Within r2SCAN, CeCu₄Al (Cmmm, no. 65) is found to have a mean Bader charge (Ce) of 1.43 e, a mean Bader charge (Cu) of -0.64 e and a mean Bader charge (Al) of 1.12 e.

Within r2SCAN, MgZr₂Ni (P4mm, no. 99) is found to have a mean Bader charge (Mg) of 1.31 e, a mean Bader charge (Zr) of 0.25 e and a mean Bader charge (Ni) of -1.82 e.

m = 4 monophosphate tungsten bronze W₂O₄(PO₄) was studied in r2SCAN+U, where its mean Bader charge (W) equals 3.16 e, its mean Bader charge (P) equals 3.93 e and its mean Bader charge (O) equals -1.28 e.

AgGaSn (P4/nmm, no. 129) was studied in r2SCAN, where its mean Bader charge (Ag) equals -0.38 e, its mean Bader charge (Ga) equals 0.18 e and its mean Bader charge (Sn) equals 0.20 e.

Sc₃PdZn₈ (R3m, no. 160) was studied in r2SCAN, where its mean Bader charge (Sc) equals 1.48 e, its mean Bader charge (Pd) equals -0.76 e and its mean Bader charge (Zn) equals -0.46 e.

Within r2SCAN, CaSeO₃ (P2₁, no. 4) is found to have a mean Bader charge (Ca) of 1.65 e, a mean Bader charge (Se) of 2.06 e and a mean Bader charge (O) of -1.24 e.

Within r2SCAN, Nb₄Ru₅Ir₄ (I4/m, no. 87) is found to have a mean Bader charge (Nb) of 1.36 e, a mean Bader charge (Ru) of -0.46 e and a mean Bader charge (Ir) of -0.78 e.

Within r2SCAN+rVV10, P-AuBr is found to have a mean Bader charge (Au) of 0.21 e and a mean Bader charge (Br) of -0.21 e.

Within r2SCAN, YInGa₂ (P4/mmm, no. 123) is found to have a mean Bader charge (Y) of 1.48 e, a mean Bader charge (In) of -0.30 e and a mean Bader charge (Ga) of -0.59 e.

Within r2SCAN+U, Rb₂NpF₇ (C2/c, no. 15) is found to have a mean Bader charge (Rb) of 0.93 e, a mean Bader charge (Np) of 3.12 e and a mean Bader charge (F) of -0.71 e.

CSO₃ClF₃ (P2₁/c, no. 14) was studied in r2SCAN+rVV10, where its mean Bader charge (C) equals 2.55 e, its mean Bader charge (S) equals 3.41 e, its mean Bader charge (Cl) equals -0.16 e, its mean Bader charge (O) equals -1.27 e and its mean Bader charge (F) equals -0.66 e.

ScCoRhIn (F-43m) was studied in r2SCAN, where its mean Bader charge (Sc) equals 1.55 e, its mean Bader charge (Co) equals -0.45 e, its mean Bader charge (Rh) equals -1.29 e and its mean Bader charge (In) equals 0.18 e.

Within r2SCAN, U₃Co₂Si₇ (Cmmm, no. 65) is found to have a mean Bader charge (U) of 1.38 e, a mean Bader charge (Co) of -0.95 e and a mean Bader charge (Si) of -0.32 e.

Within r2SCAN, Ti₈PdZn₃ (P4/mmm, no. 123) is found to have a mean Bader charge (Pd) of -1.46 e and a mean Bader charge (Zn) of -1.13 e.

Within r2SCAN+rVV10, ZrSnS₃ (P2₁/m, no. 11) is found to have a mean Bader charge (Zr) of 2.16 e, a mean Bader charge (Sn) of 1.11 e and a mean Bader charge (S) of -1.09 e.

Within r2SCAN, LaMg₄In₂ (P4₂/mnm, no. 136) is found to have a mean Bader charge (La) of 1.38 e, a mean Bader charge (Mg) of 1.14 e and a mean Bader charge (In) of -2.97 e.

Within r2SCAN+rVV10, Pb₃Po₂At₂ (C2/m, no. 12) is found to have a mean Bader charge (Pb) of 0.69 e, a mean Bader charge (Po) of -0.59 e and a mean Bader charge (At) of -0.45 e.

Sc₄AuSnN (Cmcm, no. 63) was studied in r2SCAN, where its mean Bader charge (Sc) equals 1.59 e, its mean Bader charge (Au) equals -2.34 e, its mean Bader charge (Sn) equals -2.04 e and its mean Bader charge (N) equals -1.97 e.

Na2Rh2US6 (C2/m) was studied in r2SCAN, where its mean Bader charge (Na) equals 0.86 e, its mean Bader charge (Rh) equals 0.59 e, its mean Bader charge (U) equals 2.08 e and its mean Bader charge (S) equals -0.83 e.

Within r2SCAN+rVV10, Au₃NbTe₂Se₂ (Cmm2, no. 35) is found to have a mean Bader charge (Au) of -0.25 e, a mean Bader charge (Nb) of 1.49 e, a mean Bader charge (Te) of 0.01 e and a mean Bader charge (Se) of -0.39 e.

Within r2SCAN, EuAgTiO4 (Pbcm) is found to have a mean Bader charge (Ag) of 0.67 e, a mean Bader charge (Eu) of 2.06 e, a mean Bader charge (Ti) of 2.29 e and a mean Bader charge (O) of -1.26 e.

C₁₂H₂₂Co₅O₁₄ (P-1, no. 2) was studied in r2SCAN+rVV10, where its mean Bader charge (Co) equals 1.40 e, its mean Bader charge (H) equals 0.17 e, its mean Bader charge (C) equals 0.57 e and its mean Bader charge (O) equals -1.26 e.

VFe₂Rh₃ (Cmmm, no. 65) was studied in r2SCAN, where its mean Bader charge (V) equals 1.19 e, its mean Bader charge (Fe) equals 0.58 e and its mean Bader charge (Rh) equals -0.79 e.

Rb2AuSb (Cmcm) was studied in r2SCAN+rVV10, where its mean Bader charge (Rb) equals 0.74 e, its mean Bader charge (Au) equals -0.71 e and its mean Bader charge (Sb) equals -0.77 e.

Within r2SCAN, Sr₂Ag₃InSn₄ (P-4m2, no. 115) is found to have a mean Bader charge (Sr) of 1.42 e, a mean Bader charge (Ag) of -0.53 e, a mean Bader charge (In) of 0.12 e and a mean Bader charge (Sn) of -0.35 e.

CoIr (Pmmn, no. 59) was studied in r2SCAN, where its mean Bader charge (Co) equals 0.36 e and its mean Bader charge (Ir) equals -0.36 e.

Ac₄Bi₂N₂S (C2/m, no. 12) was studied in r2SCAN+rVV10, where its mean Bader charge (Bi) equals -1.21 e, its mean Bader charge (Ac) equals 1.88 e, its mean Bader charge (N) equals -1.84 e and its mean Bader charge (S) equals -1.45 e.

CsGaSn₂F₈ (P-1, no. 2) was studied in r2SCAN, where its mean Bader charge (Cs) equals 0.93 e, its mean Bader charge (Ga) equals 2.21 e, its mean Bader charge (Sn) equals 1.58 e and its mean Bader charge (F) equals -0.79 e.

La₅In₂Bi₂ (Cmce, no. 64) was studied in r2SCAN+rVV10, where its mean Bader charge (La) equals 1.33 e, its mean Bader charge (In) equals -1.67 e and its mean Bader charge (Bi) equals -1.65 e.

Within r2SCAN, LiCuGa₂S₄ (I-4, no. 82) is found to have a mean Bader charge (Li) of 0.88 e, a mean Bader charge (Cu) of 0.54 e, a mean Bader charge (Ga) of 1.32 e and a mean Bader charge (S) of -1.01 e.

Within r2SCAN+rVV10, C₁₄H₁₆Ag₂F₆N₆O₈S₂ (C2/m, no. 12) is found to have a mean Bader charge (Ag) of 0.68 e, a mean Bader charge (C) of 0.74 e, a mean Bader charge (O) of -1.36 e, a mean Bader charge (N) of -1.28 e, a mean Bader charge (H) of 0.25 e and a mean Bader charge (S) of 3.50 e.

monoclinic Co₄Al₁₃ (C2/m, no. 12) was studied in r2SCAN, where its mean Bader charge (Co) equals -4.59 e and its mean Bader charge (Al) equals 1.41 e.